DFT results

[r2SCAN+rVV10] Ga4BNP4 [R3m, No. 160]: calculated E_gap (HOMO-LUMO) = 0.067 eV
[PBEsol] SrZr2Pt2 [I4/mmm, No. 139], neutral interstitial Zr (Zr_i), 25-atom cell (remark: doubtful: the average over energy may be far from the value at the Fermi level itself, and can even change the other way): DOS within ~0.4 eV of EF = 0.648 states/eV per atom
[LDA] InGa3Al3Sb7 [P1], neutral Sb vacancy (site 4 of 7), 28-atom cell, from the pure elements: energy of formation = 2.91 eV
[r2SCAN] ordered Ba0.5Sr0.5FeO3 [P4/mmm, No. 123], neutral Ba monovacancy (V_Ba), 40-atom cell (remark: doubtful: two programs disagree under PBEsol): net μ_spin per cell = 30.98 Bohr magnetons
[PBEsol] ZnAl2Se3Te [P1, No. 1], neutral Al monovacancy (V_Al) (site 2 of 2), 35-atom cell, from the pure elements: energy of formation = 3.98 eV
[MACE-MPA-0 (machine-learned potential)] YZr2Zn9 [R-3m, No. 166]: lowest Γ-point phonon frequency excluding acoustic modes (imaginary reported as negative) = 73.83 cm^-1
[TM] MoPd8 [I4/mmm], (100) surface, 8.2 Å film: electron work function = 4.90 eV
[r2SCAN+rVV10] Zr4NiGa [P4/mcc, No. 124], (101) surface, 6.1 Å film: DOS within ~0.2 eV of EF = 1.149 states/eV per atom
[HSE06] Nb8CN4 [P4/mmm, No. 123], P on the N site (P_N), 12.5% P: DOS within ~0.4 eV of EF = 0.398 states/eV per atom
[r2SCAN+rVV10] ordered W0.25Mo0.75Se0.5Te1.5 [Cm, No. 8], neutral antisite Se on the Te sublattice (Se_Te) (site 1 of 6), 24-atom cell: average outward displacement of the defect's nearest neighbors = -0.042 Å, displacement d_max of the most displaced host atom = 0.043 Å
[optB86b-vdW] Mg6ZnGa [Amm2, No. 38], In on the Ga site (In_Ga), 1 in 8 (remark: doubtful: it includes the strain energy of another functional's geometry): substitutional energy = 0.02 eV
[AM05] Bi2SbTe4 [Imma, No. 74]: DOS within ~0.4 eV of EF = 0.382 states/eV per atom